DFT results

beta-Ga2O3 (C2/m), Li-S pair (LiGa–SO), charge -1, spin 1/2, on the Ga site with 4 O at a mean 1.84 Å and the O site with 3 Ga at a mean 1.91 Å, about Cs symmetry, nucleus: Ga with 5 O at 1.94 to 2.13 Å and 1 S at 2.30 Å, 2.3 Å from the atom with the most spin, mean of 2 alike; hybrid DFT (HSE06) (remark: this charge is never the stable one; the isotropic part lacks core polarization); principal value of A(⁶⁹Ga) closest to zero -69.4 MHz; intermediate-magnitude principal value of the ⁶⁹Ga hyperfine tensor -69.9 MHz; principal value of A(⁶⁹Ga) with the greatest magnitude -73.5 MHz
zinc blende GaP (F-43m), Ge incorporated on the P sublattice (GeP), charge 0, spin 1/2, about C1 symmetry, nucleus: Ga with 3 P at 2.34 to 2.36 Å and 1 Ge at 2.52 Å, 2.52 Å from the atom with the most spin; hybrid DFT (HSE06) (remark: sensitive to the k-mesh; the isotropic part lacks core polarization); principal value of A(⁶⁹Ga) closest to zero 10.8 MHz; intermediate-magnitude principal value of the ⁶⁹Ga hyperfine tensor 12.2 MHz; principal value of A(⁶⁹Ga) with the greatest magnitude 158 MHz